Computed values

SnGeSiC (space group Pmn21)
functional: LDA
remark: doubtful: it includes the strain energy of another functional's geometry
energy of mixing from Ge2SiC and Sn2SiC in the Pmn21 structure: -17.55 meV/atom